DFT results

compound & symmetry & measured & functional & formation energy per atom [eV/atom] \\
\hline
Ca3Cr2Si3O12 & Ia-3d & formation enthalpy -6034.6 kJ/mol (uvarovite, 298 K) & r2SCAN+U & -3.15 \\